First-principles data

According to r2SCAN+D3(BJ), Ca3At4I2 in #2 (remark: doubtful) has an electron effective mass of 0.71 electron masses.

According to LDA, Hg2Cd3MgSe2Te4 in #1 (remark: doubtful: the gap is so narrow that the bands may be inverted) has an electron effective mass of 0.03 electron masses.

According to r2SCAN+rVV10, Pd2HfO6 in #162 has an electron effective mass of 0.59 electron masses.

At the PBEsol level, CuNa3Cl4 in #121 shows an electron effective mass of 0.42 electron masses.

According to r2SCAN, Al6AsP3Sb2 in #1 has an electron effective mass of 0.33 electron masses.

At the PBEsol level, Al3GaP2Bi2 in #5 shows an electron effective mass of 0.07 electron masses.

At the PBEsol level, Al5P4As in #44 (remark: doubtful) shows an electron effective mass of 0.31 electron masses.

According to r2SCAN, PbNa2S2 in #164 has an electron effective mass of 0.34 electron masses.